Formula; Space group; Theory; Volume [Å³ per atom]
Cs2GaH4Cl; No. 123; PET-MAD-S 1.6+D3(BJ) (machine-learned potential); 26.9
ordered YbNi2As1.5P0.5; No. 38; r2SCAN meta-GGA; 15.4
La2ZnPtO6; No. 148; DFT (PBEsol); 12.3
La3YPtCu3; No. 25; MACE-MPA-0 (machine-learned potential); 24.7
ordered SrTe0.5Se2.5; No. 35; r2SCAN meta-GGA; 27.2
Y2CoIr2Rh; No. 12; SOGGA11; 17.4
Na2HgSe2; No. 139; MACE-MPA-0 (machine-learned potential); 30.8
CaRuB; No. 129; HSE06 hybrid DFT; 21.5
TiVMo2N4; No. 10; PET-OMat-S (machine-learned potential); 9.7
Pt6CoAl2; No. 69; r2SCAN meta-GGA; 14.4
Zr5Zn4Ga; No. 123; DFT (PBEsol); 17.8
Sc3CuAl2; No. 123; HSE12s; 18.8
PoS2; No. 225; r2SCAN meta-GGA; 24.5
ZrTaNb9; No. 8; DFT (PBEsol); 17.8
ordered Hf0.5Zr0.5IrSb; No. 111; HSE12s+SOC; 21.2
La4SnSe3; No. 139; r2SCAN meta-GGA; 30.5